First-principles data

dried amorphous SiO₂ with 1.4 × 10¹⁴ free OH/cm² and strained, exposed surface Si, reaction [C6H5N]H* + HfCl4 → [C6H5N]HfCl3* + HCl at a full inhibitor layer of aniline (bound by aniline → C6H6N* + H*; 1.4 per nm²), 1.45 nm² cell, gas at 10 Pa by transition-state theory on HSE06-D3(BJ)//r2SCAN+rVV10 (remark: not checked against measurements; from a constrained structure, not a true saddle; one patch of a glass that a learned potential made; the slab has a lower form; with estimated vibrations) → log10 of the net rate per site in s⁻¹, ignoring competing reactions (150 °C) -6.2, log10 of the net rate per site in s⁻¹, ignoring competing reactions (250 °C) -3.8, log10 of the net rate per site in s⁻¹, ignoring competing reactions (350 °C) -3.3